First-principles data

## BeCdSn<sub>2</sub>As<sub>4</sub> (space group I-4, #82)
r2SCAN+rVV10 results
Δa/a (%) per 1% ΔV/V: 0.35
percentage lattice strain Δc/c at 1% volume dilatation: 0.30